monoclinic Er2CoSi2 in C2/m by r2SCAN → modulus of rigidity (G) 75.1 GPa, Young modulus 183 GPa, Poisson coefficient 0.22, crystal density 8.20 g cm⁻³, bulk modulus under hydrostatic loading 107 GPa, universal anisotropic index 0.10
rhombohedral Sc8SbAs3Te4 in R-3m, 121Sb Mössbauer spectroscopy by r2SCAN → isomer shift at Sb nuclei (InSb standard) 1.54 mm/s, Sb quadrupole interaction eQV_zz -0.23 mm/s, EFG tensor eigenvalue Vzz for Sb 0.52 ×10²¹ V/m², η of the EFG at Sb 0.00
monoclinic CsAgBiBr6 in C2 by r2SCAN+rVV10 → total magnetic moment per atom 0.00 Bohr magnetons per atom
triclinic C30H22Co2N4O10 in P-1 by r2SCAN+rVV10 shifted to the HSE06 gap → photon energy at which the direct absorption coefficient reaches 1 μm⁻¹ 3.35 eV, calculated absorption edge offset above Eg 0.12 eV, photon energy at which the direct absorption coefficient reaches 10 μm⁻¹ 3.42 eV, direct-transition absorption coefficient α(589 nm) 0.00 per μm, ideal solar cell efficiency for a 0.5 μm thick absorber with direct absorption only 1.9 %
Ti5In4 in I4/mmm by r2SCAN → average volume per atom 19.1 Å^3/atom
orthorhombic W3Rh5 in Cmmm by r2SCAN → calculated energy gap 0.00 eV
monoclinic Bi6TiO8(PO4)2 in C2 by HSE06 → calculated lowest direct bandgap 4.10 eV, calculated band gap with SOC 3.79 eV, calculated lowest direct energy gap with spin–orbit effects 3.80 eV
rhombohedral Zr6CO in R32 by r2SCAN → interband ε2 at 0.5 eV 56, interband ε2 at 0.75 eV 46, interband ε2 at 1 eV 33, interband ε2 at 1.25 eV 29, interband ε2 at 1.5 eV 25, interband ε2 at 2 eV 20
CaIrCuGe2 in I-4m2 by r2SCAN → stiffness coefficient c11 169 GPa, stiffness coefficient c12 57.4 GPa, stiffness coefficient c13 82.1 GPa, stiffness coefficient c33 161 GPa, stiffness coefficient c44 49.7 GPa, stiffness coefficient c66 15.1 GPa
AlGe in Imm2 by r2SCAN → magnitude of CQ(Ge) 79.1 MHz, highest pure quadrupole resonance frequency of germanium 13.1 MHz
La2Au2Ga3 in C2/m by r2SCAN → energy width ΔE of the hyperbolic window 0.00 eV, mean ε2 over 800–2500 nm (interband only, no Drude term) 43
Ti5Ga3 in P63/mcm by r2SCAN → mean-field estimate of the ordering temperature 198 K, Curie–Weiss temperature 198 K, bandwidth of spin-wave excitations 228 meV